We ran r2SCAN meta-GGA on the 237Np Mössbauer spectrum of K2NpPuBr8 (space group P-1) and found that its Np IS vs. NpAl2 is 30 mm/s.
We ran r2SCAN meta-GGA on Ti5MnIr4 (space group P4/mmm, No. 123) and found that its reflectance (λ = 450 nm) is 54 %, its reflectance (λ = 550 nm) is 56 %, its reflectance (λ = 633 nm) is 55 % and its reflectance (λ = 650 nm) is 54 %.
When LaYSb2 (space group R-3m, No. 166) is calculated with r2SCAN+rVV10, the nearest-neighbour bond length d(Y–Sb) is 3.12 angstrom and the nearest-neighbour bond length d(La–Sb) is 3.24 angstrom.
We ran r2SCAN+rVV10 on KCePdSe3 (space group P21/m, No. 11) and found that its imaginary part of the interband dielectric function at 3 eV is 4.5 and its imaginary part of the interband dielectric function at 5 eV is 4.4.
When Mg2Ga2Sn (space group P4/mbm, No. 127) is calculated with r2SCAN meta-GGA, the ΔH_f is -0.06 eV/atom.
We ran r2SCAN meta-GGA on IrPd3In4 (space group P4/mmm, No. 123) and found that its mean atoms-in-molecules (AIM) charge on Ir is -0.96 e, its mean atoms-in-molecules (AIM) charge on Pd is -0.60 e and its mean atoms-in-molecules (AIM) charge on In is 0.69 e.
When Ba2NpMoO6 (space group C2/m, No. 12) is calculated with r2SCAN+U shifted to the HSE06 gap, the refractive index at 589 nm at 4° to the c axis is 2.56, the b-axis refractive index at 589 nm is 2.57 and the refractive index at 589 nm for light polarized almost perpendicular to the bc plane is 2.97.
We ran r2SCAN+rVV10 on PbS (space group I4/mmm) (remark: elastically unstable) and found that its density is 6.98 g/cc. When PbS (phase not stated) is measured, the density is 7500 kg/m³ (cubic).
When CsReO2F4 (space group P-421m, No. 113) is calculated with HSE06 hybrid DFT, the theoretical E_g^dir is 5.11 eV, the theoretical E_g (with SOC) is 4.95 eV and the theoretical smallest direct gap including spin–orbit coupling (SOC) is 4.95 eV.
When LaMn3Cr4O12 (space group Im-3, No. 204) is calculated with r2SCAN+U, the energy offset ΔE to the next same-spin valence band is 0.00 eV.
When BaMgCu (space group P-62m, No. 189) is calculated with r2SCAN meta-GGA, the average atomic basin volume of barium from Bader analysis is 30.5 Å^3, the average atomic basin volume of magnesium from Bader analysis is 17.7 Å^3 and the average atomic basin volume of copper from Bader analysis is 37.7 Å^3.
When Au5Ge2Te7 (space group C2, No. 5) is calculated with r2SCAN+rVV10, the ΔH_f is 0.01 eV/atom.